Simulation summary

Cu4Al (P2_13, #198), Pb replacing Al, 25% Pb
functional: DFT (r2SCAN)
electronic DOS in a window of about ±0.4 eV centered on the Fermi energy: 0.223 states/eV per atom